Compound & System & Functional & Remark & Result \\
\hline
free-standing (100) slab of cubic (Fm-3m) HfO$_2$ with 2 cation layers & adsorbates: none, symmetry: constrained & HSE06 on r2SCAN+rVV10 geometries & not checked against measurements; keeps its phase only while its symmetry is held; the k-mesh can miss a band edge & IP (average of both sides) 8.09 eV; electron affinity averaged over both surfaces 5.92 eV; theoretical energy gap (counting any surface states) 2.2 eV \\
O⁻ + TaBr$_2$⁺ ion-pair channel of gas-phase TaOBr$_2$ under electron impact & - & PBE0-D3(BJ)//ωB97X-D3(BJ) & not checked against measurements & thermochemical threshold E$_{th}$(0 K) 14.13 eV \\
aqueous cleavage of the Si-Si bond of Si(OSiH3)(SiH3)(OH)-SiH3 (a cluster model of silicon with oxygen) by F⁻ & 3 added explicit waters, c(etchant) = 1 mol/L, along the associative path & r2SCAN-D4/SMD//B3LYP-D4 & this method missed its lab check; the change with temperature is unreliable & log₁₀(k$_{TST}$/s⁻¹) per bond (80 °C, [etchant] = 1 M) 4.4 \\
dissociation of adsorbed CH$_3$C(CH)CC(CH$_2$)CH$_3$ into adsorbed CH$_3$C(CH)CC(CH)CH$_3$ and H on Ru(10$\bar{1}$1) & - & rev-vdW-DF2 & - & stretched C-H bond length in the TS geometry (bond breaking) 1.54 Å; ν$_{imag}$ of the transition state (magnitude, slab frozen) 825 1/cm; net Bader charge of the adsorbate at the transition state -0.92 e; ΔE$_{ZPE}$‡ for the forward reaction -0.14 eV \\